Computed values

Compound & Symmetry & Theory & Volume [Å³ per atom] \\
\hline
BaY₂Si₆ & P6/mmm & DFT (r2SCAN) & 21.1 \\
CaPa₂Se₆ & C2/m & r2SCAN+rVV10 & 32.8 \\
RbCuPtSe3 & P21/m & r2SCAN+rVV10 & 24.1 \\
LaCo₂Cu & Pmmn & DFT (r2SCAN) & 18.2 \\
TiBe₃ & R3̄m & DFT (r2SCAN) & 10.2 \\
C4H6AuClN2 & P-1 & r2SCAN+rVV10 & 11.2 \\
RbGdAgTe₃ & Cmcm & r2SCAN+rVV10 & 33.8 \\
Li3Tb2SbS6 & C2/m & DFT (r2SCAN) & 20.6 \\
BaAu₂AsSe₄ & I222 & r2SCAN+rVV10 & 27.6 \\
Rh4BiSb12 & Im-3 & DFT (r2SCAN) & 24.3 \\
Y₅Ag₄Ga & P4/mmm & DFT (r2SCAN) & 23.6 \\
Na4SrBr6 & Cmcm & r2SCAN+rVV10 & 27.4 \\